* hexafluoroacetylacetone (enol) adsorbed on Si0.5Ge0.5(100)-(2×1), with one H on each dimer atom, intact molecule, surface coverage 0.82 nm^-2: r²SCAN+rVV10 (remark: one random arrangement of the alloy; at best metastable, as a reacted form is lower in r2SCAN+rVV10) smallest interatomic distance between non-bonded adsorbate F and surface Ge atoms 3.46 Å